Q: What does r²SCAN+rVV10 and r²SCAN give for In4Se3 [Pnnm, No. 58]?
A: The hole-polaron mass m_pol is 0.36 m₀.

Task: estimate the r²SCAN result for pyrochlore La2Hf2O7 [Fd-3m].
Answer: hole-polaron mass m_pol 2.8 m₀